Fe4OF6 (P-1, no. 2)
functional: r2SCAN+U
volume per atom: 11.5 Å³ per atom

Ba4AgGa3 (Pmm2, no. 25)
functional: DFT-r2SCAN
volume per atom: 35.2 Å³ per atom